Within optB88-vdW//rev-vdW-DF2, SiH3 on ruthenium(10-15) with a Me-amd precoverage of 2.4 per nm² (1.69 nm² cell, Me-amd: N,N'-dimethylacetamidinate) (remark: the same calculation in rev-vdW-DF2 missed its lab check on clean surfaces; an adsorbed state may be short-lived; the clean surface's cell may differ in width) is found to have a change in adsorption energy from the clean surface (positive if weaker) of 0.21 eV.

Within rev-vdW-DF2, N2H4(ads) on Cl-precovered Mo(110) with an Cl areal density of 5.3 × 10^14 cm⁻² (simulation cell of 1.12 nm² in the surface plane) (remark: this method missed its lab check on clean surfaces) is found to have a change in adsorption energy from the clean surface (positive if weaker) of 0.27 eV.